First-principles data

## Mn2EuAs2 (#164)
HSE12s results
remark: not the ground state
largest spin moment on one atom: 7.054 μB

## TbSCl (#129)
PBEsol results
largest spin moment on one atom: 5.771 μB

## IrNa4O4 (#12)
r2SCAN results
largest spin moment on one atom: 1.371 μB

## VSe2 (#160)
r²SCAN+D3(BJ)-ATM results
largest spin moment on one atom: 1.107 μB

## CoAuNa2O4 (#8)
r2SCAN results
largest spin moment on one atom: 1.623 μB

## WMoOF8 (#8)
r²SCAN+rVV10 results
remark: doubtful: two programs disagree under rVV10
largest spin moment on one atom: 0.967 μB

## ZnIrBa2O6 (#225)
r2SCAN results
remark: not the ground state
largest spin moment on one atom: 1.313 μB

## RhLi3O4 (#65), +1% (010) biaxial strain
LDA results
largest spin moment on one atom: 0.906 μB